Within rev-vdW-DF2, MoOCl<sub>4</sub>(ads) → MoOCl<sub>3</sub>(ads) + Cl(ads) on Mo(110) at a Cl precoverage of 5.3 nm⁻² (surface cell area 1.12 nm²) (remark: this method missed its lab check on clean surfaces' barriers; the layer rearranges into a higher form than its reference, and a lower one may exist; it may split as it lands) is found to have an activation barrier relative to the adsorbed reactant of 0.32 eV and a transition-state energy relative to the separately adsorbed products of 0.83 eV.

Indium at the hafnium position next to an oxygen-site vacancy in monoclinic HfO<sub>2</sub> (O site, CN = 3 (Hf), d<sub>avg</sub> = 2.08 Å, M = 1 μB (q = 0), 0 μB (q = -1)) was studied in DD-r2SCAN (remark: one charge is never the lowest (negative U)), where its (-/0) level relative to the valence band maximum equals 3.82 eV and its (-/0) level's depth below the conduction band minimum equals 2.76 eV.

Within ωB97M-V//ωB97X-D3(BJ), gaseous RuF2Cl⁻ (quintet, anion of: chlorodifluororuthenium) is found to have a triplet–quintet electronic energy gap, E(triplet) − E(quintet) of 0.23 eV.

Within r2SCAN+rVV10, the etch step (*O)3SiF + HF(g) → (*O)2SiF2 + *OH (HF breaking the Si-O back bond, with a neighbouring group of the surface as the proton's relay) on OH-terminated a-SiO<sub>2</sub>, 4.1 OH/nm² (initial first coordination shell of one Si: F at 1.58 Å and O at 1.60, 1.61, 1.63 Å, in-plane cell area 1.45 nm²) (remark: this method missed its lab check on barriers; one patch of a glass that a learned potential made; one site of one small amorphous model; the reference surface relaxed to a lower form; the surface is metastable, as it has a lower form) is found to have an E(TS) − E(adsorbed state) of 0.88 eV, an E<sub>TS</sub> relative to the separated reactants of 0.22 eV and a reverse reaction barrier of 1.62 eV.